Calculated properties

Compound; System; Method; Remark; Result
bare Al(110) following bromine adsorption, 1.1 × 10¹⁴ cm⁻² Br added; reaction HBr(g) → Br(surface) + 1/2 H2(g), A = 0.90 nm² per surface cell; rev-vdW-DF2//r²SCAN+rVV10; r2SCAN+rVV10 missed its lab check; mean reaction energy between zero coverage and this coverage -1.58 eV
bare buckled-dimer Si(100), p(2×2) cell, following chlorine adsorption to 10.2 × 10¹⁴ cm⁻²; reaction 1/2 Cl2(g) → Cl(surface), A = 1.18 nm² per surface cell; rev-vdW-DF2//r²SCAN+rVV10; "r2SCAN+rVV10 missed its lab check on metals; a rebuilt layer, which a real surface needn't reach"; "mean reaction energy between zero coverage and this coverage -2.18 eV; avg. reaction energy, initial coverage 8.5 nm⁻², final coverage as stated -1.73 eV"
reorganized amorphous HfO2 surface with fluorine after HF adsorption to a coverage of 6.7 nm⁻²; reaction HF(g) → HF(surface, split or whole), A = 1.20 nm² per surface cell; RPBE//r²SCAN+rVV10; "not checked against measurements; a rebuilt layer, which a real surface needn't reach; one patch of a glass that a learned potential made"; "mean reaction energy between zero coverage and this coverage -0.68 eV; avg. reaction energy, initial coverage 5.0 nm⁻², final coverage as stated -0.51 eV"
initially bare Cu(111), after adsorbing 1.5 Cl per nm²; reaction 1/2 Cl2(g) → Cl(surface), 0.66 nm² cell; r²SCAN+rVV10; this method missed its lab check; mean reaction energy between zero coverage and this coverage -2.30 eV